Within r²SCAN, Y2Co7B3 (yttrium cobalt boride) (P6/mmm) is found to have a NN Co–B separation of 2.05 angstrom, a dNN(Co–Co) of 2.42 angstrom and a NN Y–Co separation of 2.88 angstrom.
Ca2GeI6 (P-31m) was studied in r2SCAN+rVV10, where its Ge quadrupolar coupling magnitude equals 1.57 MHz, its position of the highest-frequency peak in the germanium NQR spectrum equals 0.262 MHz, its Vzz(I) equals 16.6 ×10²¹ V/m², its (Vxx − Vyy)/Vzz at the I site equals 0.08, its I quadrupolar coupling magnitude equals 276 MHz and its position of the highest-frequency peak in the iodine NQR spectrum equals 82.6 MHz.
intermetallic CaPdPtAl5 (Imm2) was studied in r²SCAN, where its ρλ product along the least favorable axis equals 18.2 ×10⁻¹⁶ Ω m².
Rb2PrErTe4 (rubidium praseodymium erbium telluride) (P2/m) was studied in r2SCAN+rVV10, where its electron DOS mass mde equals 0.99 mₑ, its CB effective density of states at 300 K equals 2.5e+19 per cm³, its energy separation to the next conduction band equals 0.04 eV, its effective mass (holes) equals 0.54 mₑ, its valence band DOS mass equals 1.1 mₑ and its Nv at 300 K equals 2.7e+19 per cm³.
LaHoS3 (lanthanum holmium sulfide) (P2_1/m) was studied in r²SCAN, where its formation energy from the elements equals -2.5 eV atom⁻¹.
Rb2Ac2HfS6 (rubidium actinium hafnium sulfide) (C2/m) was studied in r2SCAN+rVV10, where its computed Eg^dir equals 2.79 eV and its computed band gap with SOC equals 2.76 eV.
tetragonal CsPb2Br5 (I4/mcm) was studied in r2SCAN shifted to the HSE06 gap + spin-orbit coupling, where its refractive index extrapolated to infinite wavelength equals 2.20, its high-frequency dielectric constant equals 4.85, its index of refraction at 589 nm equals 2.33, its long-wavelength refractive-index anisotropy equals 0.090, its birefringence at a wavelength of 589 nm equals 0.114 and its Abbe's number equals 12.
Within r²SCAN, intermetallic Au7Sn (C2/m) is found to have an elastic constant C44 of 18.1 GPa, an elastic constant C55 of 12.1 GPa, an elastic constant C66 of 12.7 GPa, an elastic constant C15 of -5.2 GPa, an elastic constant C25 of -2.4 GPa and an elastic constant C35 of 4.7 GPa.
Zn2As2O7 (C2/c) was studied in r²SCAN, where its b-axis hole effective mass equals 0.88 mₑ, its hole effective mass at 15° from [101] equals 1.4 mₑ and its hole effective mass at 4° from [10−1] equals 8.0 mₑ.
HfZrBiSb (hafnium zirconium bismuth antimonide) (P-3m1) was studied in r2SCAN+rVV10, where its NN Hf–Sb separation equals 2.84 angstrom, its NN Zr–Sb separation equals 2.85 angstrom and its NN Hf–Bi separation equals 3.00 angstrom.
Within r2SCAN+U, MgCr2O6 (magnesium chromium oxide) (Amm2) is found to have a mean-field transition temperature TMF of 144 K and a Curie–Weiss temperature of 144 K.
Within r²SCAN, intermetallic SmCo3Ga2 (P6/mmm) is found to have a dNN(Co–Co) of 2.43 angstrom, a NN Co–Ga separation of 2.46 angstrom and a NN Sm–Co separation of 2.82 angstrom.
Ba10N9O21Ta10 (Pmmm) was studied in r²SCAN, where its density of states at the Fermi level equals 0.070 per eV per atom.
Within r²SCAN, Ti2SnS (titanium tin sulfide) (R3m) is found to have a density of states at the Fermi level of 0.58 per eV per atom.
intermetallic HfCoAl3 (Pnma) was studied in r²SCAN, where its average Bader volume per Hf atom equals 17.1 Å³, its average Bader volume per Co atom equals 28.7 Å³ and its average Bader volume per Al atom equals 10.7 Å³.
Within r²SCAN, PdZr3S6 (R-3) is found to have a ρλ product along the least favorable axis of 182 ×10⁻¹⁶ Ω m².